At the r²SCAN+D3(BJ) level, IrNiSe4 (iridium nickel selenide) [C2/m] shows a calculated band gap of 0.0 eV.
According to mBJ, Sn2ZnO3 (tin zinc oxide) [Pmn2_1] has a calculated band gap of 2.1 eV.